DFT results

F on O's site in amorphous InGaZnO4 of low density (4.75 g/cm³), at an O site originally bonded to In at 2.11 Å, In at 2.14 Å, In at 2.26 Å / HISS (remark: a learned potential made the glass; not checked against measurements; one site in one model) / transition level below conduction band (+1/-1): -0.28 eV
an O vacancy in amorphous In-Zn oxide (In:Zn = 1:5), 150-atom sample no. 1 / DD-PBE0 (remark: a learned potential made the glass; not checked against measurements; corrected for the glass's own relaxation) / transition level below conduction band (+2/0, between each charge's most stable site): 0.14 eV
N-doped amorphous In-Zn-O (one N_O, In:Zn = 2:1), mean of 3 sites, coordination of the replaced O: 2 In + 2 Zn / HSE06 (remark: a learned potential made the glass; not checked against measurements, and a related check on crystals missed; the RPA puts such levels lower in energy) / transition level below conduction band (+1/-1): 0.49 eV
O interstitial in amorphous In-Ga-O (In:Ga = 1:1), site average / HSE06 (relaxed in HSE06) (remark: a learned potential made the glass; not checked against measurements, and a related check on crystals missed; the RPA puts such levels lower in energy) / transition level below conduction band (0/-2): 0.98 eV